{"compound": "the aqueous cleavage of the Si-Cl bond of Si(SiH3)3-Cl (a cluster model of silicon after a halogen's etch) by OH⁻", "system": "no further explicit waters, etchant at 1 mol/L, direct path with no adduct", "method": "B3LYP-D4/C-PCM", "remark": "this method missed its lab check; rough, as its top isn't a saddle; with so few waters the barrier may be far off", "Gibbs energy rise at 25 °C (between the two points that set ωB97M-V's barrier) [kJ/mol]": 22.5}
{"compound": "the aqueous cleavage of the Si-N bond of SiF3-N(SiH3)2 (a cluster model of silicon nitride) by acid hydrolysis with H3O⁺", "system": "4 further explicit waters, etchant at 1 mol/L, associative path", "method": "B3LYP-D4/C-PCM", "remark": "this method missed its lab check; probably too high, as the hydronium must stay beside the bond; ωB97M-V's Si-N barriers are far below those from measured etch rates", "Gibbs energy rise at 25 °C (between the two points that set ωB97M-V's barrier) [kJ/mol]": 51.5}
{"compound": "aqueous Si–N hydrolysis of the Si(OH)3-NHSiH3 cluster model of SiN_x with water as the attacking species", "system": "extra explicit H2O: 4, medium: pure water, mechanism: associative", "method": "B3LYP-D4/C-PCM", "remark": "this method missed its lab check; ωB97M-V's Si-N barriers are far below those from measured etch rates", "Gibbs energy rise at 25 °C (between the two points that set ωB97M-V's barrier) [kJ/mol]": 90.2}
{"compound": "cleavage of the Ge–Ge bond in the Ge cluster model Ge(GeH3)(OH)2-GeH3 by aqueous HF2⁻", "system": "1 M etchant, +2 explicit H2O, direct reaction, no adduct formed", "method": "B3LYP-D4/C-PCM", "remark": "this method missed its lab check; ωB97M-V's barriers for Ge and SiGe are far above those from measured etch rates", "Gibbs energy rise at 25 °C (between the two points that set ωB97M-V's barrier) [kJ/mol]": 126.3}
{"compound": "aqueous cleavage of the Si-N bond of Si(SiH3)(NH2)2-NHSiH3 (a cluster model of silicon-rich nitride) by HF with H3O⁺", "system": "reactants plus 3 explicit H2O, preformed etchant complex conc. 1 M, associative mechanism", "method": "B3LYP-D4/C-PCM", "remark": "this method missed its lab check; probably overstates the barrier, as another protonated group would leave first; ωB97M-V's Si-N barriers are far below those from measured etch rates", "Gibbs energy rise at 25 °C (between the two points that set ωB97M-V's barrier) [kJ/mol]": 51.5}
{"compound": "acid hydrolysis of the Sc–N bond in the ScN cluster model ScCl2(H2O)-NHSc(OH)2(H2O) by aqueous H3O⁺", "system": "with 3 extra water molecules treated explicitly, 1 mol L⁻¹ etchant, via hydrolysis", "method": "B3LYP-D4/C-PCM", "remark": "this method missed its lab check; the metal has fewer neighbors than in many solids, so may react far more easily than its film; the metal may hold too few waters; ωB97M-V's barriers on metals are below measured ones; forms with a further bridge, which can be much lower, were left out", "Gibbs energy rise at 25 °C (between the two points that set ωB97M-V's barrier) [kJ/mol]": 62.1}
{"compound": "the aqueous cleavage of the Si-Si bond of SiH2(NH2)-SiH3 (a cluster model of silicon-rich nitride) by water", "system": "3 further explicit waters, in pure water, associative path", "method": "B3LYP-D4/C-PCM", "remark": "this method missed its lab check", "Gibbs energy rise at 25 °C (between the two points that set ωB97M-V's barrier) [kJ/mol]": 68.3}
{"compound": "the aqueous cleavage of the Zn-S bond of Zn(OH)(H2O)2-SH (a cluster model of ZnS) by HBr", "system": "3 further explicit waters, etchant at 1 mol/L, its parts already together, direct path with no adduct", "method": "B3LYP-D4/C-PCM", "remark": "this method missed its lab check; the metal has fewer neighbors than in many solids, so may react far more easily than its film; the metal may hold too few waters; ωB97M-V's barriers on metals are below measured ones", "Gibbs energy rise at 25 °C (between the two points that set ωB97M-V's barrier) [kJ/mol]": 71.0}
{"compound": "H3PO4-assisted hydrolysis of the Si–N bond in the SiCN cluster model SiF3-NHCH3 in aqueous solution", "system": "associative pathway, 3 additional explicit waters, etchant concentration 1 mol/L", "method": "B3LYP-D4/C-PCM", "remark": "this method missed its lab check; ωB97M-V's Si-N barriers are far below those from measured etch rates", "Gibbs energy rise at 25 °C (between the two points that set ωB97M-V's barrier) [kJ/mol]": 65.7}
{"compound": "aqueous cleavage of the Si-Ge bond of Si(OH)-Ge at a corner of a ten-atom cage cut from silicon and capped with H, as on a (111) face, with Si elsewhere (a cluster model of SiGe) by OH⁻", "system": "1 M etchant, +3 explicit H2O, direct reaction, no adduct formed", "method": "B3LYP-D4/C-PCM", "remark": "this method missed its lab check; ωB97M-V's barriers for Ge and SiGe are far above those from measured etch rates", "Gibbs energy rise at 25 °C (between the two points that set ωB97M-V's barrier) [kJ/mol]": 74.4}
{"compound": "the aqueous cleavage of the Si-C bond of SiF3-CH2NH2 (a cluster model of a low-k film, as made or after a plasma) by HF2⁻", "system": "3 further explicit waters, etchant at 1 mol/L, associative path", "method": "B3LYP-D4/C-PCM", "remark": "this method missed its lab check", "Gibbs energy rise at 25 °C (between the two points that set ωB97M-V's barrier) [kJ/mol]": 131.8}
{"compound": "reaction SiH(OSiH3)2-SiH3 + OH⁻ (Si-Si cleavage, aqueous, Si native oxide cluster model)", "system": "associative pathway, 3 additional explicit waters, etchant concentration 1 mol/L", "method": "B3LYP-D4/C-PCM", "remark": "this method missed its lab check", "Gibbs energy rise at 25 °C (between the two points that set ωB97M-V's barrier) [kJ/mol]": 44.4}
{"compound": "the aqueous cleavage of the Si-C bond of Si(OH)3-C2H5 (a cluster model of a low-k film, as made or after a plasma) by acid hydrolysis with H3O⁺", "system": "3 further explicit waters, etchant at 1 mol/L, dissociative path", "method": "B3LYP-D4/C-PCM", "remark": "this method missed its lab check; probably too high, as the hydronium must stay beside the bond", "Gibbs energy rise at 25 °C (between the two points that set ωB97M-V's barrier) [kJ/mol]": 167.7}
{"compound": "the aqueous cleavage of the Si-Br bond of Si(SiH3)3-Br (a cluster model of silicon after a halogen's etch) by F⁻", "system": "no further explicit waters, etchant at 1 mol/L, direct path with no adduct", "method": "B3LYP-D4/C-PCM", "remark": "this method missed its lab check; rough, as its top isn't a saddle; with so few waters the barrier may be far off", "Gibbs energy rise at 25 °C (between the two points that set ωB97M-V's barrier) [kJ/mol]": 22.4}
{"compound": "H3PO4-induced splitting of GaCl2(H2O)-NH2 (GaN model cluster) at its Ga–N bond under aqueous conditions", "system": "3 additional explicit water molecules, 1 M etchant, pathway in which the metal first binds the incoming group", "method": "B3LYP-D4/C-PCM", "remark": "this method missed its lab check; the metal has fewer neighbors than in many solids, so may react far more easily than its film; the metal may hold too few waters; ωB97M-V's barriers on metals are below measured ones", "Gibbs energy rise at 25 °C (between the two points that set ωB97M-V's barrier) [kJ/mol]": 37.6}
{"compound": "the aqueous cleavage of the Si-O bond of SiF3-OHf(OH)3 (a cluster model of a silicate of Hf) by OH⁻", "system": "3 further explicit waters, etchant at 1 mol/L, associative path", "method": "B3LYP-D4/C-PCM", "remark": "this method missed its lab check; the metal has fewer neighbors than in many solids, so may react far more easily than its film; the metal may hold too few waters; forms with a further bridge, which can be much lower, were left out", "Gibbs energy rise at 25 °C (between the two points that set ωB97M-V's barrier) [kJ/mol]": 44.0}
{"compound": "Si–O bond hydrolysis of Si(SiH3)3–OH (Si cluster model) in water", "system": "extra explicit H2O: 3, medium: pure water, mechanism: associative", "method": "B3LYP-D4/C-PCM", "remark": "this method missed its lab check", "Gibbs energy rise at 25 °C (between the two points that set ωB97M-V's barrier) [kJ/mol]": 114.4}
{"compound": "HF-induced splitting of Si(OH)F2-OSiH3 (SiO2 model cluster) at its Si–O bond under aqueous conditions", "system": "associative pathway, 6 additional explicit waters, etchant concentration 1 mol/L", "method": "B3LYP-D4/C-PCM", "remark": "this method missed its lab check", "Gibbs energy rise at 25 °C (between the two points that set ωB97M-V's barrier) [kJ/mol]": 48.2}
{"compound": "the aqueous cleavage of the Al-Sb bond of AlCl2(H2O)-SbH2 (a cluster model of AlSb) by H3PO4", "system": "3 further explicit waters, etchant at 1 mol/L, a path on which the metal first binds the new group", "method": "B3LYP-D4/C-PCM", "remark": "this method missed its lab check; the metal has fewer neighbors than in many solids, so may react far more easily than its film; the metal may hold too few waters; ωB97M-V's barriers on metals are below measured ones", "Gibbs energy rise at 25 °C (between the two points that set ωB97M-V's barrier) [kJ/mol]": 54.2}
{"compound": "the aqueous cleavage of the Si-Si bond of Si(SiH3)2F-SiH3 (a cluster model of silicon) by F⁻ with NH4⁺", "system": "3 further explicit waters, etchant at 1 mol/L, its parts already together, associative path", "method": "B3LYP-D4/C-PCM", "remark": "this method missed its lab check; B3LYP-D4 and ωB97M-V disagree, so the saddle may be misplaced", "Gibbs energy rise at 25 °C (between the two points that set ωB97M-V's barrier) [kJ/mol]": 105.8}
{"compound": "aqueous hydrolysis of the silicon model compound SiH2(SiH3)-SiH3 at the Si-Si bond", "system": "neat H₂O, direct path not via an adduct, 2 added explicit H₂O", "method": "B3LYP-D4/C-PCM", "remark": "this method missed its lab check", "Gibbs energy rise at 25 °C (between the two points that set ωB97M-V's barrier) [kJ/mol]": 165.8}
{"compound": "the aqueous cleavage of the Ge-O bond of Ge(OH)3-OGe(OH)3 (a cluster model of GeO2) by water", "system": "6 further explicit waters, in pure water, associative path", "method": "B3LYP-D4/C-PCM", "remark": "this method missed its lab check", "Gibbs energy rise at 25 °C (between the two points that set ωB97M-V's barrier) [kJ/mol]": 19.3}
{"compound": "aqueous oxidation of the Si-Si bond of SiH2(NH2)-SiH3 (a cluster model of silicon-rich nitride) by peracetic acid", "system": "3 additional explicit water molecules, 1 M etchant, stepwise oxidation", "method": "B3LYP-D4/C-PCM", "remark": "this method missed its lab check; probably overstates the barrier, as another protonated group would leave first", "Gibbs energy rise at 25 °C (between the two points that set ωB97M-V's barrier) [kJ/mol]": 23.1}
{"compound": "attack of HF in water that breaks the Si-Si bond of Si(OH)3-Si(SiH3)2GeH3 (a model cluster for SiGe)", "system": "associative pathway, 3 additional explicit waters, etchant concentration 1 mol/L", "method": "B3LYP-D4/C-PCM", "remark": "this method missed its lab check", "Gibbs energy rise at 25 °C (between the two points that set ωB97M-V's barrier) [kJ/mol]": 71.8}
{"compound": "acid hydrolysis of the W–O bond in the WO3 cluster model WO2(OH)-OWO2OH by aqueous H3O⁺", "system": "with 3 extra water molecules treated explicitly, 1 mol L⁻¹ etchant, via hydrolysis", "method": "B3LYP-D4/C-PCM", "remark": "this method missed its lab check; the metal has fewer neighbors than in many solids, so may react far more easily than its film; the metal may hold too few waters; ωB97M-V's barriers on metals are below measured ones; forms with a further bridge, which can be much lower, were left out", "Gibbs energy rise at 25 °C (between the two points that set ωB97M-V's barrier) [kJ/mol]": 31.4}
{"compound": "aqueous-phase HF2⁻-induced Zn–O cleavage of Zn(OH)(H2O)2–OGa(OH)2(H2O) (a cluster representing an oxide of In, Ga, Zn or Sn, such as IGZO or ITO)", "system": "3 additional explicit water molecules, 1 M etchant, pathway in which the metal first binds the incoming group", "method": "B3LYP-D4/C-PCM", "remark": "this method missed its lab check; another path, with a much lower barrier, may be taken instead; rough, as its top isn't a saddle; the metal has fewer neighbors than in many solids, so may react far more easily than its film; the metal may hold too few waters; ωB97M-V's barriers on metals are below measured ones; forms with a further bridge, which can be much lower, were left out", "Gibbs energy rise at 25 °C (between the two points that set ωB97M-V's barrier) [kJ/mol]": 8.6}
{"compound": "wet-etch step in which OH⁻, with N(CH3)4⁺ present, breaks the Si-Si bond of SiH2-Si on an edge of a ten-atom silicon cluster terminated by H (cluster model of the (100) Si face), in aqueous solution", "system": "reactants plus 3 explicit H2O, preformed etchant complex conc. 1 M, associative mechanism", "method": "B3LYP-D4/C-PCM", "remark": "this method missed its lab check", "Gibbs energy rise at 25 °C (between the two points that set ωB97M-V's barrier) [kJ/mol]": 59.2}
{"compound": "Si-Si scission by NH3(aq) (Si model cluster: Si(SiH3)2(OH)-SiH3)", "system": "associative pathway, 3 additional explicit waters, etchant concentration 1 mol/L", "method": "B3LYP-D4/C-PCM", "remark": "this method missed its lab check; rough, as its top isn't a saddle", "Gibbs energy rise at 25 °C (between the two points that set ωB97M-V's barrier) [kJ/mol]": 123.2}
{"compound": "splitting of the silicon model compound SiF3-Si(OH)3 at the Si-Si bond by the HF2⁻ anion in water", "system": "associative pathway, 3 additional explicit waters, etchant concentration 1 mol/L", "method": "B3LYP-D4/C-PCM", "remark": "this method missed its lab check", "Gibbs energy rise at 25 °C (between the two points that set ωB97M-V's barrier) [kJ/mol]": 77.8}
{"compound": "the aqueous oxidation of the Ge-H bond of GeH3-H by H2O2 with HCl", "system": "3 further explicit waters, etchant at 1 mol/L, its parts already together, one-step oxidation", "method": "B3LYP-D4/C-PCM", "remark": "this method missed its lab check; B3LYP-D4 and ωB97M-V disagree, so the saddle may be misplaced; ωB97M-V's barriers for Ge and SiGe are far above those from measured etch rates", "Gibbs energy rise at 25 °C (between the two points that set ωB97M-V's barrier) [kJ/mol]": 100.4}
{"compound": "HF-induced splitting of In(OH)2(H2O)-OIn(OH)2(H2O) (In2O3 model cluster) at its In–O bond under aqueous conditions", "system": "3 additional explicit water molecules, 1 M etchant, pathway in which the metal first binds the incoming group", "method": "B3LYP-D4/C-PCM", "remark": "this method missed its lab check; the metal has fewer neighbors than in many solids, so may react far more easily than its film; the metal may hold too few waters; ωB97M-V's barriers on metals are below measured ones; forms with a further bridge, which can be much lower, were left out", "Gibbs energy rise at 25 °C (between the two points that set ωB97M-V's barrier) [kJ/mol]": 32.9}
{"compound": "aqueous-phase reaction of the HF2⁻ anion with the cyclic silicon nitride cluster SiF2NH(SiH2NH)3 that breaks the Si–N bond of SiF2-NH", "system": "associative pathway, 3 additional explicit waters, etchant concentration 1 mol/L", "method": "B3LYP-D4/C-PCM", "remark": "this method missed its lab check; ωB97M-V's Si-N barriers are far below those from measured etch rates", "Gibbs energy rise at 25 °C (between the two points that set ωB97M-V's barrier) [kJ/mol]": 42.2}